First-principles data

LDA run on Ir3Zn [P-6m2], (11-20) surface, 5.4 Å film finished: work function φ = 4.82 eV
MACE-MPA-0 (machine-learned potential) run on ZrPd5As [P4/mmm], Mo substituting for Zr, 1 in 4 finished: substitution energy = 3.46 eV
r2SCAN run on InIr4Ca2Ge3 [No. 21], point defect Ga_Ge (5-fold site), 1 in 9 finished: lattice constant a = 5.969 Å, lattice constant b = 5.974 Å, unit cell dimension c = 10.50 Å, average nearest-neighbor distance at the 5-coordinate dopant site = 2.504 Å, per-atom volume change ΔV/V0 = 0.223 %
PBEsol run on In3Al2Sb5 [I-4m2], (100) surface, 6.8 Å film (remark: doubtful) finished: work function φ = 4.65 eV
HSE06 run on Ir2SbAsTe2 [P21] finished: average distance from As to its 4 nearest neighbors = 2.565 Å, average distance from Sb to its 4 nearest neighbors = 2.636 Å
r2SCAN run on Mg2Cd4Se3Te3 [Cm], Zn substituting for Mg (next to 3 Se and 1 Te), 1 in 6 finished: substitution energy = 1.43 eV
r2SCAN run on PdCo4Se8 [No. 119], neutral point defect V_Se (4-fold site), 26-atom cell finished: mean outward NN displacement Δr around the defect = 0.087 Å, maximum atomic displacement in the host lattice = 0.147 Å
HISS run on Ir7V [No. 225], neutral vanadium antisite on the iridium site (next to 10 Ir and 2 V), 32-atom cell finished: density of states within about 0.4 eV of the Fermi energy = 0.601 states/eV per atom
MACE-MPA-0 (machine-learned potential) run on AgAsO3 [No. 148], neutral point defect As_i, 30-atom cell, from the pure elements finished: formation energy E_f = 1.84 eV
PBEsol run on NbZr4CN4 [No. 160], neutral point defect V_Zr (site 4 of 4), 30-atom cell (remark: doubtful: it relaxed to a cell whose proportions differ from the given one's by over 8%) finished: density of states within about 0.4 eV of the Fermi energy = 0.271 states/eV per atom
EAM (force field) run on Al4Pt7Ni [No. 6] (remark: doubtful: it relaxed to a cell whose proportions differ from the given one's by over 8%) finished: polycrystalline shear modulus in the Voigt-Reuss-Hill approximation = 59.85 GPa, aggregate Young's modulus Y (VRH) = 164.4 GPa, max. Γ phonon freq. (computed cell) = 303.2 cm-1, alloy formation enthalpy from the Pnma parent compounds Ni2Al and Pt2Al = -26.06 meV per atom, polycrystalline Poisson's ratio ν (Hill average) = 0.373, polycrystalline longitudinal sound velocity = 4.530 km/s
MACE-MPA-0 (machine-learned potential) run on Ag2Pt3 [No. 1], point defect Mg_Ag (site 3 of 4), 1 in 12 finished: substitution energy = -2.06 eV